DFT results

Formula  Space group  System  Theory  Remark  Result
rhombohedral Al<sub>3</sub>B<sub>4</sub>N<sub>7</sub>  R3m  -  DFT-PBEsol  -  calculated widest DOS gap near the Fermi level E<sub>F</sub> 2.882 eV; calculated occupied-unoccupied gap 2.882 eV
monoclinic Li<sub>2</sub>Ba<sub>2</sub>ZrS<sub>5</sub>  C2/m  platinum on the lithium site, 1/6 substitution  DD-r²SCANH  -  calculated occupied-unoccupied gap 1.478 eV; total magnetic moment per cell 1 μ_B; largest single-site spin moment (m<sub>max</sub>) 0.498 μ_B
tetragonal BaMg<sub>2</sub>LaCo  P4/mmm  neutral missing lanthanum atom, 30-atom supercell  DFT-r2SCAN  -  average outward movement of the atoms coordinating the defect site 0.195 Å; greatest distance moved by any host atom 0.691 Å
Ir2BiO6  P-31m  neutral Bi interstitial, 27-atom cell, from the pure elements  DFT-r2SCAN  not the ground state  formation energy E<sub>f</sub> 2.16 eV